Si at the Σ9 (114)[1-10] symmetric tilt grain boundary in fcc Ir (one solute atom per 1.25 nm²) was studied in r2SCAN (remark: not checked against measurements; the parted cell's thin grains changed as it relaxed), where its free-surface segregation energy from a substitutional site in bulk Ir (negative if bound) (solute left where the cleavage finds it) equals -1.24 eV.

Within r2SCAN, Cl segregant at the coincidence interface between Ir(111) and β-Si3N4(0001) (one solute atom per 1.60 nm², matched at 25:3 surface cells, rotated by 30°, Si3N4 strained by 3.2% and 3.2%) (remark: not checked against measurements; an idealized interface, with no sites tried inside the Si3N4; may not be fully relaxed; includes a transfer of charge that parted faces wouldn't have) is found to have a free-surface segregation energy from a substitutional site in bulk Ir (negative if bound) (solute on the Si3N4 fracture surface) of -6.56 eV.

Within r2SCAN, Th at the coincidence boundary between Ir (111) and TiN (001) (one solute atom per 1.02 nm², matched at 16:11 surface cells, rotated by 4.3°, TiN strained by 3.6% and 0.3%) (remark: not checked against measurements; an idealized interface, with no sites tried inside the TiN) is found to have a free-surface segregation energy from a substitutional site in bulk Ir (negative if bound) (solute on the Ir fracture surface) of -4.52 eV.

Within r2SCAN, O at the coincidence interface of Ir(111) with bcc Ta(110) (one solute atom per 0.77 nm², matched at 6:5 surface cells, rotated by 19.5°, Ta strained by 0.8% and -1.3%) (remark: not checked against measurements; an idealized interface, with no sites tried inside the Ta; the conductor would break within itself first) is found to have a free-surface segregation energy from a substitutional site in bulk Ir (negative if bound) (solute on the Ta fracture surface) of -7.09 eV.

Cl segregant at the Ta-terminated Ir(111)/WC-type TaN(0001) coincidence interface (one solute atom per 1.02 nm², matched at 16:13 surface cells, rotated by 13.9°, TaN strained by 2.7% and 2.7%) was studied in r2SCAN (remark: not checked against measurements; an idealized interface, with no sites tried inside the TaN; the host has moments that may be an artifact; the conductor would break within itself first), where its free-surface segregation energy from a substitutional site in bulk Ir (negative if bound) (solute on the Ir fracture surface) equals -6.28 eV.